Calculated properties

compound  theory  E_form [eV per atom]
C15 NpIr2  DFT-r2SCAN  -0.7